DFT results

DFT (r2SCAN) gives monoclinic Cs<sub>5</sub>F<sub>4</sub>Br in No. 12 a volume of 31.8 Å³/atom.
GW (G₀W₀@r2SCAN) predicts that PdPbCl6 in R-3m has a theoretical band gap of 2.57 eV.
DFT (PBEsol) predicts that MgHg6Te7 in R3m (-0.8% uniaxial strain along [0001]) has a volume of 34.2 Å³/atom.
DFT (PBEsol) predicts that VW in Pm-3m has a density of states within about 0.4 eV of the Fermi level of 0.857 states/eV per atom.